{"formula": "ordered Ge0.5Si2.5N4", "sg": "#6", "case": "-1% uniaxial deformation along [010]", "xc": "GFN1-xTB (tight binding)", "hole effective mass mh* harmonically averaged over directions [m_e]": 1.863, "strain energy [meV atom⁻¹]": 1.129, "applied uniaxial stress (σ > 0 for tension) [GPa]": -3.162}
{"formula": "AuLuPF", "sg": "#160", "xc": "PET-MAD-S 1.6 (machine-learned potential)", "lowest zone-center optical phonon frequency (negative if imaginary) [cm-1]": 77.80}
{"formula": "Fe3Co2Ni7", "sg": "P-4m2", "xc": "DFT-PBEsol", "mean atomic volume [A^3/atom]": 11}
{"formula": "Sn3PbO4", "case": "freestanding sheet", "xc": "DFT-PBEsol", "remark": "doubtful", "VBM depth below vacuum [eV]": 4.7}
{"formula": "NaSb", "sg": "Fm-3m", "xc": "PET-OMat-S (machine-learned potential)", "structural energy difference relative to the P21/c form [meV atom⁻¹]": 556.8}
{"formula": "ordered Pd2Ge0.5Sn0.5", "sg": "#187", "xc": "MACE-MPA-0 (machine-learned potential)", "ΔEf [eV per atom]": -0.4}
{"formula": "ordered Hf0.5Ti0.5O2", "sg": "#119", "xc": "DFT (LDA)", "hole effective mass mh* harmonically averaged over directions [m_e]": 2.480}
{"formula": "pyrite-type palladium diselenide", "xc": "WC", "near-Fermi-level density of states (DOS, window half-width ≈ 0.4 eV) [states/eV per atom]": 0.556}